Within SOGGA, the cubic YbPt$_{3}$ (111) surface [Pm-3m] (film 9.3 angstroms in thickness) (remark: doubtful: it includes the strain energy of another functional's geometry) is found to have a surface energy of 1.77 J m⁻².
The Cl$_{\mathrm{Se}}$ defect in hexagonal NaSe [P6$_{3}$/mmc] (1/16 substitution) was studied in DFT (r2SCAN) (remark: doubtful), where its net μ$_{spin}$ per cell equals 1 μ_B and its largest local spin magnetic moment μ$_{spin}$ equals 0.560 μ_B.
AgCuSb [P4/nmm] was studied in r²SCAN+SOC, where its D(E) averaged from about 0.4 eV below to about 0.4 eV above E$_{F}$ equals 0.303 states/eV per atom.
Within DFT (r2SCAN), the neutral Sr$_{\mathrm{i}}$ defect in monoclinic Sr$_{3}$Pd$_{7}$Si$_{2}$ [C2/m] (36-atom host supercell) is found to have a D(E) averaged from about 0.4 eV below to about 0.4 eV above E$_{F}$ of 0.383 states/eV per atom.
O replacing N (next to 2 Nb, 1 Ti and 3 W) in TiNbW2N4 [Amm2] (1 of 12 replaced) was studied in DFT (r2SCAN), where its ΔE$_{sub}$ equals -0.06 eV.
The Hg$_{\mathrm{Al}}$ defect (6-fold site) in trigonal Pt$_{2}$Al$_{3}$ [P-3m1] (1/18 substitution) was studied in DFT (r2SCAN), where its cell parameter a equals 4.236 Å, its c lattice constant equals 5.227 Å, its mean distance between the dopant and its 6 nearest neighbours equals 2.715 Å and its volume change per atom equals 1.924 %.
The neutral v$_{\mathrm{In}}$ defect in tetragonal In$_{2}$Ga$_{3}$Sb$_{5}$ [I-4m2] (30-atom host supercell) was studied in hybrid DFT (HSE06), where its theoretical largest energy gap near the Fermi level equals 0.237 eV and its theoretical electronic gap between occupied and empty levels equals 0.000 eV. Experimentally, undoped Ga0.6In0.4Sb (alloy, F-43m) has a band gap of 0.4 eV (polycrystal, 300 K, electrical and optical).
the orthorhombic BaAg$_{5}$Zn$_{2}$ (010) surface [Immm] (film 11.4 angstroms in thickness) was studied in N12 (remark: doubtful), where its D(E) averaged from about 0.2 eV below to about 0.2 eV above E$_{F}$ equals 0.411 states/eV per atom.
Within DFT (LDA), the Ga$_{\mathrm{Pb}}$ defect in cubic TiPdPb [F-43m] (1/8 substitution) (remark: doubtful: it includes the strain energy of another functional's geometry) is found to have a ΔE$_{sub}$ of -0.25 eV.
Within r²SCAN+D3(BJ), the monoclinic Mg$_{2}$La$_{3}$In$_{4}$ (010) surface [C2/m] (film 9.9 angstroms in thickness) is found to have an E$_{vac}$ − E$_{F}$ of 3.46 eV.
Within DFT-PBEsol, the neutral v$_{\mathrm{Sc}}$ defect (site 1 of 3) in tetragonal Mg$_{4}$Sc$_{5}$Au [P4/mmm] (40-atom host supercell) is found to have a D(E) averaged from about 0.4 eV below to about 0.4 eV above E$_{F}$ of 1.078 states/eV per atom.
Within HSE06+D3(BJ), the neutral S$_{\mathrm{Se}}$ defect (site 2 of 4) in monoclinic Sn$_{4}$S$_{3}$Se$_{4}$Te [Pm] (24-atom host supercell) is found to have a theoretical largest energy gap near the Fermi level of 0.336 eV and a theoretical electronic gap between occupied and empty levels of 0.336 eV.
the monoclinic AgAuCuSn (100) surface [P2$_{1}$/m] (film 10.2 angstroms in thickness) was studied in MS0 (remark: doubtful: it includes the strain energy of another functional's geometry), where its surface energy equals 0.67 J m⁻².
Within BEEF-vdW, Tl2LiAgIBrCl2 [Pmm2] (remark: doubtful: the cell and its end members may not have kept one structure) is found to have an enthalpy of mixing ΔH$_{mix}$ from the Pmm2 end members Tl$_{2}$LiAgBr$_{2}$Cl$_{2}$ and Tl$_{2}$LiAgI$_{2}$Cl$_{2}$ of -1.919 meV/atom.
the hexagonal Ti$_{4}$SnC$_{2}$P (11-20) surface [P-6m2] (film 6.3 angstroms in thickness) was studied in r²SCAN+D3(BJ)-ATM, where its surface energy equals 2.55 J m⁻².
The O$_{\mathrm{N}}$ defect (site 1 of 3) in trigonal HfZrCN [P3m1] (1/9 substitution) was studied in DFT (r2SCAN), where its ΔE$_{sub}$ equals -1.38 eV.
Within hybrid DFT (HSE06), Ag substituting for Bi in MgBi2O6 [P42/mnm] (1 in 8) is found to have a theoretical largest energy gap near the Fermi level of 1.188 eV and a theoretical electronic gap between occupied and empty levels of 1.188 eV. As measured, MgBi2O6 (P42/mnm) has a band gap of 1.8 eV (approximate, n-type conducting).
Within r²SCAN+SOC, the Sn$_{\mathrm{Mg}}$ defect in monoclinic CaMgCu [P2$_{1}$/c] (1/8 substitution) is found to have a D(E) averaged from about 0.4 eV below to about 0.4 eV above E$_{F}$ of 0.504 states/eV per atom.
The neutral Li$_{\mathrm{i}}$ defect in trigonal InGa$_{5}$P$_{3}$As$_{3}$ [P3m1] (relative to the pure elements, supercell of 36 atoms) was studied in DFT-PBEsol, where its ΔE$_{f}$ equals 0.25 eV.
Within r²SCAN+D3(BJ), the (101) surface of Hf2Au3 [P4/nmm] (10.2 Å film) is found to have an E$_{vac}$ − E$_{F}$ of 3.87 eV.
A neutral Al vacancy in Sc3Zn9Al2 [C2/m] (28-atom cell, from the pure elements) was studied in DFT-PBEsol, where its ΔE$_{f}$ equals 1.54 eV.
The neutral v$_{\mathrm{Ti}}$ defect in tetragonal TiNi$_{5}$As [P4/mmm] (28-atom host supercell) was studied in N12, where its D(E) averaged from about 0.4 eV below to about 0.4 eV above E$_{F}$ equals 0.416 states/eV per atom.
A (100) thin film of CaAu$_{2}$In$_{2}$ (around 9 Å in thickness, indices relative to the ordered structure's axes, outermost In exchanged for Sn) was studied in HSE12, where its theoretical band gap E$_{g}$ equals 0.00 eV.
Within DFT (r2SCAN), the neutral v$_{\mathrm{Sc}}$ defect (next to 2 Co and 6 Ru) in orthorhombic Sc$_{6}$Ru$_{5}$Co [Immm] (24-atom host supercell) is found to have a D(E) averaged from about 0.4 eV below to about 0.4 eV above E$_{F}$ of 0.900 states/eV per atom.